Simulation summary

## Co2Si (space group Pnma, No. 62), random substitution of cobalt by silicon, defect concentration 9% on the Co sublattice, 6.2 per 100 sites overall, FM starting configuration
DFT-PBEsol results
remark: any ferromagnetism of this host is weak, and may not be real
N(EF): 0.73 states/(eV atom)

## Mo2N (space group I41/amd), free-standing 1.19 nm thick (001) film, 18 atomic layers
PBEsol on rescaled r²SCAN geometries results
N(EF): 0.628 states/(eV atom)

## Al3Ti (space group I4/mmm, No. 139), freestanding 2.88 nm (101) film, tI8 D0₂₂ lattice, 33-layer slab cut 0.87 Å above the next Al layer, Al termination top and bottom
RPBE on rescaled r²SCAN geometries results
N(EF): 0.415 states/(eV atom)

## ZrN (space group Fm-3m, No. 225), freestanding 2.98 nm (100) film, thickness of 13 atomic planes
RPBE on rescaled r²SCAN geometries results
N(EF): 0.335 states/(eV atom)

## Ta (space group Im-3m, No. 229), random substitution of tantalum by hafnium, concentration of 12.0 per 100 host sites
r²SCAN on PBEsol geometries results
N(EF): 1.3 states/(eV atom)

## OsSi (space group Pm-3m), free-standing 0.44 nm diameter [111] nanowire, 6 atoms per repeat, as Os3Si3
RPBE on rescaled r²SCAN geometries results
N(EF): 0.947 states/(eV atom)

## RuAl (space group Pm-3m, No. 221), random substitution of aluminum by silicon, 6.1 defects per 100 lattice sites, i.e. 12% of the Al sublattice
DFT-PBEsol results
N(EF): 0.73 states/(eV atom)

## Os (space group P63/mmc), free-standing 0.65 nm thick (0001) film, 3 atomic layers, with 7.7 N atoms/nm² adsorbed in an ordered layer on the top face
PBEsol + non-self-consistent spin-orbit coupling on rescaled r²SCAN geometries results
density of states at the Fermi energy per conductor atom: 0.923 states/(eV atom)

## Pt2Al3 (space group P-3m1, No. 164), isolated [10-10] nanowire with a diameter of 0.44 nm, made, wire stoichiometry Al4Pt3, 7 atoms in the 1D unit cell
PBEsol + non-self-consistent spin-orbit coupling on rescaled r²SCAN geometries results
remark: partly reconstructed from the ideal cut
broadened density of states at the Fermi level (EF in the band gap): 0.0438 states/(eV atom)

## MoP (space group P-6m2, No. 187), freestanding 3.02 nm (0001) film, ordered array of 5.5 hydrogen adatoms per nm² on the upper face of 19 atomic layers ending in molybdenum on both sides
DFT-r2SCAN results
density of states at the Fermi energy per conductor atom: 0.485 states/(eV atom)

## TaC (space group Fm-3m, No. 225), random substitution of tantalum by copper, 12.0 defects per 100 lattice sites, i.e. 24% of the Ta sublattice
LDA on PBEsol geometries results
remark: not fully relaxed
N(EF): 0.38 states/(eV atom)

## Al2Sc (space group Fd-3m, No. 227), isolated [110] nanowire with a diameter of 0.8 nm, made, wire stoichiometry Al10Sc5, 15 atoms in the 1D unit cell
PBEsol on rescaled r²SCAN geometries results
N(EF): 0.775 states/(eV atom)

## Ta2N (space group P-3m1, No. 164), random substitution of tantalum by copper, 12.1 defects per 100 lattice sites, i.e. 18% of the Ta sublattice
LDA on PBEsol geometries results
N(EF): 0.38 states/(eV atom)

## Al (space group Fm-3m, No. 225), random substitution of aluminum by zirconium, concentration of 2.9 per 100 host sites
r²SCAN on PBEsol geometries results
N(EF): 0.40 states/(eV atom)

## TaP (space group I4_1md, No. 109), freestanding 3.04 nm (112) film, Ta-terminated upper face, dissimilar lower face, 28 atomic layers
PBEsol + non-self-consistent spin-orbit coupling on rescaled r²SCAN geometries results
remark: functionals differ widely on its moments
N(EF): 0.256 states/(eV atom)

## Cu3Al (space group Pmmn, No. 59), isolated [100] nanowire with a diameter of 0.63 nm, made, repeat unit Al3Cu8 (11 atoms), axes chosen so that a is shorter than b
PBEsol on rescaled r²SCAN geometries results
N(EF): 0.546 states/(eV atom)

## Al3Zr (space group I4/mmm, No. 139), freestanding 5.38 nm (001) film, D0_23, 37 layers, both faces aluminum-terminated, cutting plane 2.14 Å above the next aluminum/zirconium layer
RPBE on rescaled r²SCAN geometries results
N(EF): 0.324 states/(eV atom)

## NiSi2 (space group Fm-3m, No. 225), random substitution of nickel by tungsten, 12.1 defects per 100 lattice sites, i.e. 36% of the Ni sublattice
LDA on PBEsol geometries results
remark: many defects may have changed form on relaxing; a cell changed shape, which a film might not allow; not fully relaxed
N(EF): 0.29 states/(eV atom)

## Cu (space group Fm-3m, No. 225), random substitution of copper by magnesium, concentration of 5.8 per 100 host sites
DFT-PBEsol results
N(EF): 0.29 states/(eV atom)

## Nb3Al (space group Pm-3n, No. 223), isolated [110] nanowire with a diameter of 0.92 nm, made, wire stoichiometry Al7Nb21, 28 atoms in the 1D unit cell
PBEsol on rescaled r²SCAN geometries results
remark: functionals differ widely on its moments
N(EF): 0.977 states/(eV atom)

## Pd2Al3 (space group P-3m1, No. 164), isolated [10-10] nanowire with a diameter of 0.74 nm, made, wire stoichiometry Al12Pd8, 20 atoms in the 1D unit cell
DFT-r2SCAN results
remark: partly reconstructed from the ideal cut; a lower structure may have been missed
N(EF): 0.497 states/(eV atom)

## NbSi2 (space group P6222), free-standing 2.2 nm thick (0001) film, 10 atomic layers
PBEsol on rescaled r²SCAN geometries results
N(EF): 0.552 states/(eV atom)

## HfSi2 (space group Cmcm, No. 63), isolated [001] nanowire with a diameter of 1.54 nm, made, wire stoichiometry Hf14Si28, 42 atoms in the 1D unit cell
DFT-r2SCAN results
remark: partly reconstructed from the ideal cut
N(EF): 0.253 states/(eV atom)

## Al3Sc (space group Pm-3m, No. 221), freestanding 3.07 nm (111) film, 13 atomic layers thick, top surface covered by an ordered fluorine overlayer at 3.5 atoms nm⁻²
RPBE on rescaled r²SCAN geometries results
density of states at the Fermi energy per conductor atom: 0.358 states/(eV atom)